First-principles data

[r2SCAN+U] Sr2CoPtO6 [P-1]: Sr 4d partial density of states at the Fermi level per eV per Sr atom = 0.062, Co 3d partial density of states at the Fermi level per eV per Co atom = 0.18, Pt 5d partial density of states at the Fermi level per eV per Pt atom = 1.37, O 2p partial density of states at the Fermi level per eV per O atom = 0.41
[r²SCAN] HfMoRhTi [F-43m]: Hf 5d partial density of states at the Fermi level per eV per Hf atom = 0.41, Ti 3d partial density of states at the Fermi level per eV per Ti atom = 0.69, Mo 4d partial density of states at the Fermi level per eV per Mo atom = 1.06, Rh 4d partial density of states at the Fermi level per eV per Rh atom = 0.41
[r²SCAN] AlCu [C2/m]: Cu 3d partial density of states at the Fermi level per eV per Cu atom = 0.077, Al 3p partial density of states at the Fermi level per eV per Al atom = 0.17
[r2SCAN+rVV10] MoS2Se4Te2W3 [P3m1]: W 5d partial density of states at the Fermi level per eV per W atom = 0.023, Mo 4d partial density of states at the Fermi level per eV per Mo atom = 0.19, Te 5s partial density of states at the Fermi level per eV per Te atom = 0.00, Te 5p partial density of states at the Fermi level per eV per Te atom = 0.21, Se 4p partial density of states at the Fermi level per eV per Se atom = 0.00, S 3p partial density of states at the Fermi level per eV per S atom = 0.011
[r²SCAN] In5Rh2Y4 [P2/m]: Y 4d partial density of states at the Fermi level per eV per Y atom = 0.62, Rh 4d partial density of states at the Fermi level per eV per Rh atom = 0.29, In 5s partial density of states at the Fermi level per eV per In atom = 0.046, In 5p partial density of states at the Fermi level per eV per In atom = 0.43
[r²SCAN] Nb4Ta5Zr [P4/mmm]: Zr 4d partial density of states at the Fermi level per eV per Zr atom = 1.16, Ta 5d partial density of states at the Fermi level per eV per Ta atom = 1.10, Nb 4d partial density of states at the Fermi level per eV per Nb atom = 1.09
[r²SCAN] HfBeSi [P63/mmc]: Hf 5d partial density of states at the Fermi level per eV per Hf atom = 0.24, Si 3p partial density of states at the Fermi level per eV per Si atom = 0.039
[r²SCAN] ScFe2Si2 [I4/mmm]: Sc 3d partial density of states at the Fermi level per eV per Sc atom = 0.45, Fe 3d partial density of states at the Fermi level per eV per Fe atom = 0.42, Si 3p partial density of states at the Fermi level per eV per Si atom = 0.15
[r²SCAN] Al3Pt12Ta [P4/mmm]: Ta 5d partial density of states at the Fermi level per eV per Ta atom = 0.11, Pt 5d partial density of states at the Fermi level per eV per Pt atom = 0.54, Al 3p partial density of states at the Fermi level per eV per Al atom = 0.062
[r²SCAN] Ga3GePd4Y2 [P-4m2]: Y 4d partial density of states at the Fermi level per eV per Y atom = 0.72, Pd 4d partial density of states at the Fermi level per eV per Pd atom = 0.29, Ga 4s partial density of states at the Fermi level per eV per Ga atom = 0.032, Ga 4p partial density of states at the Fermi level per eV per Ga atom = 0.48, Ge 4s partial density of states at the Fermi level per eV per Ge atom = 0.022, Ge 4p partial density of states at the Fermi level per eV per Ge atom = 0.23
[r2SCAN+rVV10] YAg2SnCl8 [P2/m]: Ag 4d partial density of states at the Fermi level per eV per Ag atom = 0.14, Y 4d partial density of states at the Fermi level per eV per Y atom = 0.13, Sn 5s partial density of states at the Fermi level per eV per Sn atom = 1.07, Sn 5p partial density of states at the Fermi level per eV per Sn atom = 0.013, Cl 3p partial density of states at the Fermi level per eV per Cl atom = 0.19
[r²SCAN] AlBa4Zn4 [P42/n]: Ba 5d partial density of states at the Fermi level per eV per Ba atom = 1.27, Zn 3d partial density of states at the Fermi level per eV per Zn atom = 0.008, Al 3p partial density of states at the Fermi level per eV per Al atom = 0.59
[r²SCAN] SrMg3Au3 [P63/m]: Sr 4d partial density of states at the Fermi level per eV per Sr atom = 0.36, Au 5d partial density of states at the Fermi level per eV per Au atom = 0.033
[r²SCAN] CMn3 [Cmcm]: Mn 3d partial density of states at the Fermi level per eV per Mn atom = 0.66, C 2p partial density of states at the Fermi level per eV per C atom = 0.13
[r2SCAN+rVV10] CaPtSr3 [C2/c]: Sr 4d partial density of states at the Fermi level per eV per Sr atom = 0.53, Ca 3d partial density of states at the Fermi level per eV per Ca atom = 0.30, Pt 5d partial density of states at the Fermi level per eV per Pt atom = 0.040
[r²SCAN] In5NiSc3 [P-62m]: Sc 3d partial density of states at the Fermi level per eV per Sc atom = 0.66, Ni 3d partial density of states at the Fermi level per eV per Ni atom = 0.19, In 5s partial density of states at the Fermi level per eV per In atom = 0.020, In 5p partial density of states at the Fermi level per eV per In atom = 0.16
[r²SCAN] Zr3Pd2Al [P4/mmm]: Zr 4d partial density of states at the Fermi level per eV per Zr atom = 1.27, Pd 4d partial density of states at the Fermi level per eV per Pd atom = 0.37, Al 3p partial density of states at the Fermi level per eV per Al atom = 0.23
[r²SCAN] Ca2ZrTaN4 [P2/m]: Ca 3d partial density of states at the Fermi level per eV per Ca atom = 0.15, Zr 4d partial density of states at the Fermi level per eV per Zr atom = 0.30, Ta 5d partial density of states at the Fermi level per eV per Ta atom = 0.56, N 2p partial density of states at the Fermi level per eV per N atom = 0.079
[r²SCAN] antiperovskite CInTi3: Ti 3d partial density of states at the Fermi level per eV per Ti atom = 0.99, In 5s partial density of states at the Fermi level per eV per In atom = 0.00, In 5p partial density of states at the Fermi level per eV per In atom = 0.023, C 2p partial density of states at the Fermi level per eV per C atom = 0.028
[r²SCAN] Al2Ca3Si4 [C2/m]: Ca 3d partial density of states at the Fermi level per eV per Ca atom = 0.066, Al 3p partial density of states at the Fermi level per eV per Al atom = 0.010, Si 3p partial density of states at the Fermi level per eV per Si atom = 0.060
[r²SCAN] AsCaNNi [P4/nmm]: Ca 3d partial density of states at the Fermi level per eV per Ca atom = 0.077, Ni 3d partial density of states at the Fermi level per eV per Ni atom = 0.54, As 4s partial density of states at the Fermi level per eV per As atom = 0.028, As 4p partial density of states at the Fermi level per eV per As atom = 0.28, N 2p partial density of states at the Fermi level per eV per N atom = 0.16
[r²SCAN] Ag3Ba3Pd [C2/m]: Ba 5d partial density of states at the Fermi level per eV per Ba atom = 0.83, Pd 4d partial density of states at the Fermi level per eV per Pd atom = 0.13, Ag 4d partial density of states at the Fermi level per eV per Ag atom = 0.029
[r²SCAN] AsPdS [Pca21]: Pd 4d partial density of states at the Fermi level per eV per Pd atom = 0.57, As 4s partial density of states at the Fermi level per eV per As atom = 0.13, As 4p partial density of states at the Fermi level per eV per As atom = 0.35, S 3p partial density of states at the Fermi level per eV per S atom = 0.46
[r²SCAN] Ni7GaSb2As2 [I4/mmm]: As 4p partial density of states at the Fermi level per eV per As atom = 0.29
[r²SCAN] Ge4La2Rh5 [Fmmm]: La 5d partial density of states at the Fermi level per eV per La atom = 0.62, La 4f partial density of states at the Fermi level per eV per La atom = 0.092, Rh 4d partial density of states at the Fermi level per eV per Rh atom = 0.37, Ge 4s partial density of states at the Fermi level per eV per Ge atom = 0.036, Ge 4p partial density of states at the Fermi level per eV per Ge atom = 0.36
[r²SCAN] Cu2PdSn [Pmmn]: Cu 3d partial density of states at the Fermi level per eV per Cu atom = 0.11, Pd 4d partial density of states at the Fermi level per eV per Pd atom = 0.24, Sn 5s partial density of states at the Fermi level per eV per Sn atom = 0.11, Sn 5p partial density of states at the Fermi level per eV per Sn atom = 0.47
[r²SCAN] LaAu2Sn3 [C2/m]: La 5d partial density of states at the Fermi level per eV per La atom = 0.41, La 4f partial density of states at the Fermi level per eV per La atom = 0.091, Au 5d partial density of states at the Fermi level per eV per Au atom = 0.074, Sn 5s partial density of states at the Fermi level per eV per Sn atom = 0.041, Sn 5p partial density of states at the Fermi level per eV per Sn atom = 0.28
[r²SCAN] TiTa2C3 [Immm]: Ti 3d partial density of states at the Fermi level per eV per Ti atom = 0.53, Ta 5d partial density of states at the Fermi level per eV per Ta atom = 0.36, C 2p partial density of states at the Fermi level per eV per C atom = 0.14
[r²SCAN] Pt4Zn [I4/m]: Pt 5d partial density of states at the Fermi level per eV per Pt atom = 1.16, Zn 3d partial density of states at the Fermi level per eV per Zn atom = 0.009
[r²SCAN] Ca3CuIr [Pmmn]: Ca 3d partial density of states at the Fermi level per eV per Ca atom = 0.21, Ir 5d partial density of states at the Fermi level per eV per Ir atom = 0.24, Cu 3d partial density of states at the Fermi level per eV per Cu atom = 0.061
[r²SCAN] Zr2NbAu [P4/mmm]: Zr 4d partial density of states at the Fermi level per eV per Zr atom = 0.97, Nb 4d partial density of states at the Fermi level per eV per Nb atom = 1.07, Au 5d partial density of states at the Fermi level per eV per Au atom = 0.15
[r²SCAN] BaCuGa2Si [Imm2]: Ba 5d partial density of states at the Fermi level per eV per Ba atom = 0.32, Cu 3d partial density of states at the Fermi level per eV per Cu atom = 0.11, Ga 4s partial density of states at the Fermi level per eV per Ga atom = 0.031, Ga 4p partial density of states at the Fermi level per eV per Ga atom = 0.27, Si 3p partial density of states at the Fermi level per eV per Si atom = 0.26